FeTaN4 (P21212, orthorhombic); r2SCAN; volume per atom: 8.9 Å³ per atom
PtSnS4 (P-4m2, tetragonal); r2SCAN; volume per atom: 22.1 Å³ per atom
C10H10Br6IN2P (C2/m), at 1 GPa; rVV10; volume per atom: 15.0 Å³ per atom
Ge2Pb9C5 (R3m, rhombohedral); r2SCAN; volume per atom: 22.4 Å³ per atom
Ag7Ru (I4/mmm, tetragonal); PBEsol; volume per atom: 16.2 Å³ per atom
GaNiF5 (Immm, orthorhombic); PBEsol; volume per atom: 12.6 Å³ per atom
CaPb3O4 (Cmmm, orthorhombic); PBEsol; volume per atom: 16.5 Å³ per atom
Ag2MgSiTeSe3 (Cm, monoclinic), Cm ordering, 50% unlike pairs; r2SCAN; volume per atom: 27.0 Å³ per atom